DFT results

Mg4Al7Ge (C2), close pair
functional: HISS
density of states within about 0.4 eV of the Fermi level: 0.364 states/eV per atom

Ti4C2AsSe (#187), neutral Se interstitial (Se_i), 32-atom cell
functional: r²SCAN
density of states within about 0.4 eV of the Fermi level: 0.372 states/eV per atom